Within optB88-vdW, trigonal Pt2CuAl2 (space group P3m1) is found to have a density of states N(E) averaged over approximately EF ± 0.2 eV of 0.455 states/eV per atom. Within r2SCAN, tetragonal ZrAgGa2 (space group P4/mmm) is found to have a bulk resistivity at room temperature of 16.0 μΩ-cm.